First-principles data

Compound, Case, Theory, Remark, Result
reaction Ni(Me-amd)2* + H* → Ni(Me-amd)* + HMe-amd* on Ni/Si-terminated NiSi(010) (axes b < a < c), "HMe-amd: N,N'-dimethylacetamidine, Me-amd: N,N'-dimethylacetamidinate", harmonic transition-state theory on RPBE//rev-vdW-DF2, "the surface itself rearranges; may include a sideways shift of the top layer, which this method favours; only an estimate, as no saddle converged", log10 of the forward reaction rate per site in s⁻¹ at unit coverages and 200 °C 5.1; log10 of the forward reaction rate per site in s⁻¹ at unit coverages and 300 °C 6.6; log10 of the forward reaction rate per site in s⁻¹ at unit coverages and 400 °C 7.6
reaction Al(CH3CH(CH2)CH3)2* + Ni(tmeda)Cl2* → Al(CH3CH(CH2)CH3)2Cl* + Ni(tmeda)Cl* on Al-terminated Ni2Al3(10-11), tmeda: tetramethylethylenediamine, harmonic transition-state theory on RPBE//rev-vdW-DF2, "only an estimate, as no saddle converged", "log10 of the forward reaction rate per site in s⁻¹ at unit coverages and 200 °C -5.2; log10 of the forward reaction rate per site in s⁻¹ at unit coverages and 300 °C -2.4; log10 of the forward reaction rate per site in s⁻¹ at unit coverages and 400 °C -0.4; log10 of the reverse rate constant in s⁻¹ at 300 °C, per site at unit coverages -6.7"
surface reaction PF₂O_ads → PF₂_ads + O_ads on single-crystal Rh(100), -, harmonic transition-state theory on optB88-vdW//rev-vdW-DF2, the same calculation in rev-vdW-DF2 missed its lab check on barriers, "log10 of the forward rate constant in s⁻¹ at 200 °C 0.0; log10 of the forward rate constant in s⁻¹ at 300 °C 2.2; log10 of the forward rate constant in s⁻¹ at 400 °C 3.8; log10 of the reverse rate constant in s⁻¹ at 300 °C, per site at unit coverages 4.8"
the reaction HF* → F* + H* on Ru/Si-terminated CsCl-type RuSi(110) precovered with 10.3 F per nm², 0.97 nm² cell, harmonic transition-state theory on rev-vdW-DF2, "this method missed its lab check on clean surfaces' barriers; the surface itself rearranges; the layer rearranges into a lower form than its reference; the layer has a lower arrangement that the search missed; the barrier may be too high, as the path starts above the reactants' lowest state; counts from the reactant's rearranged layer; the top may be too high, as its layer is in a higher form than the reactant's; the search may have missed a lower arrangement of the layer; may include a further rebuilding of the surface; the layer is metastable; a lower path, on which other bonds change too, may exist", log10 of the forward rate constant in s⁻¹ at 200 °C -5.1; log10 of the forward rate constant in s⁻¹ at 300 °C -2.0; log10 of the forward rate constant in s⁻¹ at 400 °C 0.2